Computed values

| crystal | symmetry | case | method | result |
|---|---|---|---|---|
| Y2(AsO4)(PO4) | I-4m2 | - | r2SCAN meta-GGA | shear modulus 61 GPa; Young's modulus 160 GPa |
| manganese hafnium oxide MnHfO₃ | Pba2, orthorhombic | neutral oxygen vacancy defect | r2SCAN+U | change of the net moment by a vacancy 0.00 μB |
| Li₃Cu(C₅H₄O₃N₂)(C₆H₄O₃N)₂(C₇H₄O₃)·4H₂O | P1, triclinic | - | r2SCAN+D4 | volume 9.3 Å³ per atom |
| gadolinium bismuth vanadium oxide GdBiV₆O₁₈ | P1, triclinic | - | HSE06 hybrid DFT | theoretical band gap 3.95 eV |
| bismuth magnesium telluride Bi₂MgTe₄ | C2/m, monoclinic | neutral magnesium vacancy defect, magnesium-rich environment | r2SCAN+rVV10 | defect formation energy 2.78 eV |
| Ir(HF2)3 | Im-3 | - | r2SCAN+rVV10 | volume 13.4 Å³ per atom |
| magnesium scandium nitride Mg₃Sc₂N₄ | P-3m1, trigonal | - | r2SCAN meta-GGA | theoretical band gap 1.69 eV |
| thallium bismuth indium oxide TlBi₁₁In₂₀O₄₈ | C2, monoclinic | - | r2SCANh | energy of formation -1.50 eV per atom |